| formula | symmetry | system | functional | result | experiment |
|---|---|---|---|---|---|
| Ga8As7P | F-43m | (311) surface | DFT (r2SCAN) | γ_surf 0.91 J/m2 | - |
| SnSb4O12 | No. 60 | - | DFT (r2SCAN) | density ρ 4.86 g/cc; energy relative to competing phases 198 meV atom⁻¹; cohesion energy 4.09 eV atom⁻¹ | - |
| berthierite (FeSb2S4) | - | - | DFT (r2SCAN) | density ρ 4.54 g/cc; energy relative to competing phases 37 meV atom⁻¹; cohesion energy 3.42 eV atom⁻¹ | density = 4.64 g/cm³ (berthierite) |
| Ba2HfTiO6 | No. 99 | - | hybrid DFT (HSE06) | lattice contribution to the a-axis thermal conductivity at 300 K (HSE06 + BTE) 6.31 W/m·K; lattice thermal conductivity along the b axis at 300 K from the Boltzmann transport equation with HSE06 6.31 W/m·K; c-axis lattice thermal conductivity at 300 K from the Boltzmann transport equation with HSE06 6.01 W/m·K; mean free path above which phonons carry half of the heat at 300 K (Boltzmann transport, HSE06) 18.5 nm; direction-averaged LTC in the isotopically pure limit at 300 K (phonon BTE at the HSE06 level) 6.24 W/m·K; four-phonon scattering fraction for heat-carrying phonons at 300 K (BTE, HSE06) 7.6 % | - |
| Pb2Bi2Te4S | No. 164 | - | strained cells' levels (r²SCAN, without spin-orbit coupling) | CBM deformation potential E_def 3.7 eV | - |
| Y3SiS2 | No. 71 | - | DFT (r2SCAN) | net spin moment 0.00 μ_B/atom | - |
| Li3NbS4 | No. 215 | - | r²SCAN+rVV10 | E_f -1.26 eV atom⁻¹ | - |
| chalcopyrite Ga2SbAs | - | - | HSE06+D3 | net spin moment 0.00 μ_B/atom | - |